DFT results

AlN(0001) with 3 OH + 1 H2O per four top-layer Al atoms, one on each, etch step *Al + *OH + HCl(g) → *Al-Cl + H2O(g) (HCl turning OH into H2O), 1.00 nm² slab model
functional: HSE06-D3(BJ)//r2SCAN+rVV10
remark: not checked against measurements; a higher saddle may lie on the way; other bonds change too; the polar slab has an unscreened field; the saddle covers only a later part of the step; the saddle covers only part of the step; the saddle may be that of another motion; the surface is metastable, as it has a lower form
reverse barrier height measured from the adsorbed product state: 0.20 eV

silanol-terminated SiO2(101) in the α-cristobalite structure, αOH = 4.9 OH/nm² (single silanols only), reaction O-Co(C5H5)* + HCOOH → O-Co(O2CH)* + CpH (co-reactant's ligand exchange; following O-H* + CoCp2 → O-Co(C5H5)* + CpH; the grafted Co is bonded to one O and one OH of the surface), lateral cell area of 1.63 nm²
functional: rev-vdW-DF2//r2SCAN+rVV10
remark: r2SCAN+rVV10 missed its lab check on barriers; a lower path may exist; a spin crossing wasn't calculated; the reference surface isn't in its lowest form
activation energy of the reverse reaction starting from the adsorbed products: 0.19 eV

Ge dangling bond back-bonded to three Ge atoms near the Al2O3/Ge(001) interface, 0.7 Å into the Ge from interface 1, the upper (001) face of Ge against Al2O3, total charge 0, reaction: among the atoms of Ge• + HCl, a step that breaks Ge-Ge, O-H and O-Al and forms Ge-H and Ge-Cl
functional: RPBE
remark: one path at one site in one model; a more direct path may be much lower; not checked against measurements
Ea,rev: 0.37 eV

an In dangling bond (backed by two As and one O) near the interface of HfO2 on In-terminated InAs(001), 0.3 Å into the InAs from interface 1, the upper cation-terminated (001) face of InAs against HfO2, total charge 0, reaction: In• + NH3 → In-NH2 + H
functional: RPBE
remark: one path at one site in one model; the released atom ends up bonded, not free; not checked against measurements
Ea,rev: 0.80 eV

LaF3(0001), ligand transfer F* + SiHCl(CH3)2 → H* + SiFCl(CH3)2, which hands H to a top La atom (originally bonded to 9 F), 1.33 nm² cell
functional: RPBE//r2SCAN+rVV10
remark: r2SCAN+rVV10 missed its lab check on barriers; a higher saddle may lie on the way; a lower path may exist; the barrier may be largely the molecule's release from another site; the saddle covers only a later part of the step; the saddle covers only part of the step
Ea,rev (from the adsorbed products): 0.42 eV

vacant oxygen site near the boundary between the HfO2 overlayer and gallium-terminated GaAs(001), 0.1 Å into the GaAs from interface 1, the upper cation-terminated (001) face of GaAs against HfO2, total charge 0, reaction: the O vacancy + H2 → 2 H on its cations
functional: r²SCAN
remark: one path at one site in one model; the products have a lower arrangement; not checked against measurements
Ea,rev: 1.12 eV
energy change of the reaction (products minus reactants): 0.33 eV

MgO(111) after hydroxylation, with a bridging OH density of 13.1 nm⁻², etch step *Mg + *OH + HCl(g) + H2O(g) → *Mg-Cl + H2O(g) + H2O(g) (HCl turning OH into H2O, with H2O as the proton's relay), 0.91 nm² slab model
functional: HSE06-D3(BJ)//r2SCAN+rVV10
remark: not checked against measurements; a higher saddle may lie on the way; a lower path may exist; the saddle covers only a later part of the step; the saddle covers only part of the step; the saddle may be that of another motion
energy barrier for the reverse reaction, starting from an intermediate: 0.41 eV

clean GaN(10-10) surface, etch step *GaBr + HBr(g) → *GaBr-Br + H (on 1 N), where Br is shared with Ga (HBr splitting its H-Br bond; once the site has reacted with 1 HBr), 0.99 nm² slab model
functional: r2SCAN+rVV10
remark: not checked against measurements; a barrierless path may exist; the molecule first splits at other atoms; the product isn't quite the equation's; the saddle may be that of another motion
energy barrier for the reverse reaction, starting from an intermediate: 2.46 eV

β-Si3N4(0001) with 6.0 NH2 and 6.0 NH per nm², etch step (*N)2SiF2 + HF(g) + HF(g) → (*N)SiF3 + *NH + HF(g) (HF breaking the Si-N back bond, with a second HF as the proton's relay; once the site has reacted with 1 HF; the site also has a dative bond to *NH2), 1.50 nm² cell
functional: HSE06-D3(BJ)//r2SCAN+rVV10
remark: r2SCAN+rVV10 missed its lab check on barriers; a barrierless path may exist; a higher saddle may lie on the way; a lower path may exist; the saddle covers only a later part of the step; the saddle covers only part of the step
Ea,rev (from the adsorbed products): 0.74 eV

GaAs (001) (clean, c(4x4) beta reconstruction), reaction NH3(g) → NH2* + H* (dissociative adsorption) at the two atoms of one dimer (bare As and bare As), central member of a block of dimers, supercell area 1.28 nm²
functional: r2SCAN+rVV10
remark: this method missed its lab check on barriers; other bonds change too
Ea,rev: 0.52 eV

a Si dangling bond (backed by three Si) near the interface of SiO2 on Si(001) (model 3), 0.8 Å into the Si from interface 2, total charge 0, reaction: Si• + H2O → Si-OH + H
functional: RPBE
remark: one path at one site in one model; the bonds that change differ from those named; the released atom ends up bonded, not free; an end point may not be fully relaxed; the path dips below its end; the products have a lower arrangement; not checked against measurements
Ea,rev: 0.70 eV

otherwise clean GaP(110), reaction H* + H* → H2(g) (recombinative desorption) at two bonded surface atoms (Ga-H and P-H), 1.25 nm² cell
functional: r2SCAN+rVV10
remark: this method missed its lab check on barriers; a higher saddle may lie on the way; a state may be no true minimum
Ea,rev (from adsorbed products): 1.29 eV

Si(100)-(2×1), with one Br on each dimer atom, etch step (*Si)2(*SiBr)SiBr + H2O(g) → (*Si)2(*SiBr)Si(OH) + HBr(g) (H2O replacing Br), 1.18 nm² cell
functional: HSE06-D3(BJ)//r2SCAN+rVV10 with a ωB97M-V cluster correction
remark: r2SCAN+rVV10 missed its lab check on barriers; a higher saddle may lie on the way; the saddle covers only a later part of the step; the saddle covers only part of the step; the saddle may be that of another motion
reverse barrier height measured from the adsorbed product state: 0.69 eV

SiO2 on pseudomorphic Si0.75Ge0.25(110) with the in-plane lattice constant of Si, Si dangling bond (backed by three Si, a centre of the Pb family) near the interface, 0.7 Å into the Si0.75Ge0.25 from interface 2, total charge 0, reaction: Si-H → H in one of that atom's back bonds
functional: RPBE
remark: one path at one site in one model; the end is hardly a minimum; the same calculation in HSE06 missed its lab check
Ea,rev: 0.00 eV
energy change of the reaction (products minus reactants): 1.85 eV

otherwise H-covered Si(001)-2×1, reaction Ge2H5* + H* → GeH2* + GeH4(g) (elimination from an adsorbed fragment; the group's GeH3 leaves with the other site's H, and its Ge atom bonds to that site) at the two atoms of one dimer (Ge-Ge2H5 and Ge-H), 2.36 nm² cell
functional: r2SCAN+rVV10
remark: not checked against measurements; other bonds change too
Ea,rev (from adsorbed products): 0.97 eV

As dangling bond with mixed Al/Ga/In back bonds (one of each) near the As-terminated In0.5Ga0.5As(001)/Al2O3 interface, 1.0 Å into the In0.5Ga0.5As from interface 2, the lower As-terminated (001) face of In0.5Ga0.5As against Al2O3, total charge 0, reaction: As• + H2S → As-SH + H
functional: LC-ωPBE
remark: one path at one site in one model; the released atom ends up bonded, not free; an end point may not be fully relaxed; the end is hardly a minimum; the climb out of an intermediate well exceeds this barrier; more than one step, with one saddle converged; HSE06 and r2SCAN have different tops; no saddle lies above both ends; not checked against measurements
Ea,rev: 0.49 eV

Si dangling-bond defect of the N_2O≡Si type near the interface of Si2N2O on Si(001), 3.4 Å into the amorphous Si2N2O from interface 2, total charge 0, reaction: Si• + HF → Si-F + H
functional: RPBE
remark: one path at one site in one model; the released atom ends up bonded, not free; an end point may not be fully relaxed; more than one step, with one saddle converged; not checked against measurements
Ea,rev: 1.74 eV

fivefold site on the (01-12) surface of GaF3, ligand transfer F* + BCl3 → Cl* + BFCl2, which hands Cl to a top Ga atom (originally bonded to 5 F; already with 2 Cl in place of as many F), A = 2.01 nm² per surface cell
functional: ωB97M-V//r2SCAN+rVV10
remark: r2SCAN+rVV10 missed its lab check on barriers; a higher saddle may lie on the way; other bonds change too; the saddle covers only part of the step
Ea,rev (from the adsorbed products): 1.74 eV

hydroxylated w-ZnO(10-10) (3.0 terminal OH, 3.0 bridging OH and 3.0 H2O per nm²), reaction O-H* + SiH3(NiPr2) → O-SiH3* + HNiPr2 (first ligand exchange), lateral cell area of 1.34 nm²
functional: HSE06-D3(BJ)//r2SCAN+rVV10
remark: r2SCAN+rVV10 missed its lab check on barriers; a higher saddle may lie on the way; a lower path may exist; the saddle covers only a later part of the step; the saddle covers only part of the step; the saddle may be that of another motion
reverse reaction barrier, largest minimum-to-saddle-point rise: 0.51 eV

rutile-structured GeO2 (110) surface without adsorbates, etch step *GeBr2 + HBr(g) → *GeBr2-Br + H (on 1 O) (HBr splitting its H-Br bond; once the site has reacted with 2 HBr), 1.07 nm² slab model
functional: RPBE//r2SCAN+rVV10
remark: not checked against measurements; other bonds change too; sensitive to the slab's thickness; the product isn't quite the equation's
Ea,rev: 0.21 eV

dangling bond on a silicon atom with two Si and one O nearest neighbors, in the vicinity of the Al2O3/Si(001) interface, 0.6 Å into the Si from interface 1, the upper (001) face of Si against Al2O3, total charge 0, reaction: Si-H + NH3 → Si-NH2 + H2
functional: r2SCAN+rVV10
remark: one path at one site in one model; the bonds that change differ from those named; the products have a lower arrangement; not checked against measurements
Ea,rev: 0.53 eV
energy change of the reaction (products minus reactants): 0.48 eV